[SCAN+rVV10] RhCo3P (Pm-3m): E_form = 0.5 eV per atom
[HSE06] tetragonal La₂CdZnP₂O₂ (P4̄m2, tetragonal), lattice parameters set to La₂CdZnAs₂O₂ values: calculated E_g = 1.9 eV